WMnRh2 [I4/mmm] was studied in r²SCAN, where its mean Bader charge (W) equals 0.77 e, its mean Bader charge (Mn) equals 0.67 e and its mean Bader charge (Rh) equals -0.72 e.

CsZnIn2Cl5 [I4/mcm] was studied in r²SCAN+rVV10, where its mean Bader charge (Cs) equals 0.86 e, its mean Bader charge (Zn) equals 1.15 e, its mean Bader charge (In) equals 0.81 e and its mean Bader charge (Cl) equals -0.73 e.

ZrFeAl5 [P4/mmm] was studied in r²SCAN, where its mean Bader charge (Zr) equals 0.99 e, its mean Bader charge (Fe) equals -3.90 e and its mean Bader charge (Al) equals 0.58 e.

Within r²SCAN, Hf3ZrSi4 [Pm] is found to have a mean Bader charge (Hf) of 1.37 e, a mean Bader charge (Zr) of 1.35 e and a mean Bader charge (Si) of -1.36 e.

Within r²SCAN+rVV10, CaYb(CN2)I2 [Cm] is found to have a mean Bader charge (Ca) of 1.56 e, a mean Bader charge (Yb) of 1.58 e, a mean Bader charge (C) of 1.71 e, a mean Bader charge (N) of -1.67 e and a mean Bader charge (I) of -0.75 e.

Y(TeO3)Br [Pnma] was studied in r²SCAN, where its mean Bader charge (Y) equals 2.28 e, its mean Bader charge (Te) equals 2.37 e, its mean Bader charge (Br) equals -0.74 e and its mean Bader charge (O) equals -1.30 e.

Within r²SCAN, MgZr3Mn2 [P4/mmm] is found to have a mean Bader charge (Mg) of 1.15 e, a mean Bader charge (Zr) of 0.19 e and a mean Bader charge (Mn) of -0.85 e.

filled skutterudite NdOs4As12 was studied in r²SCAN, where its mean Bader charge (Nd) equals 1.75 e, its mean Bader charge (Os) equals -0.13 e and its mean Bader charge (As) equals -0.10 e.

AuF4 [Fdd2] was studied in r²SCAN, where its mean Bader charge (Au) equals 1.92 e and its mean Bader charge (F) equals -0.48 e.

Within r²SCAN, La4Sn2As [I-42d] is found to have a mean Bader charge (La) of 1.36 e, a mean Bader charge (Sn) of -1.83 e and a mean Bader charge (As) of -1.78 e.

Within r²SCAN, P2Te2O9 [Cc] is found to have a mean Bader charge (P) of 3.88 e, a mean Bader charge (Te) of 2.60 e and a mean Bader charge (O) of -1.44 e.

Within r²SCAN+rVV10, C10H17N3O6 [P-1] is found to have a mean Bader charge (C) of 0.24 e, a mean Bader charge (H) of 0.15 e, a mean Bader charge (O) of -0.76 e and a mean Bader charge (N) of -0.14 e.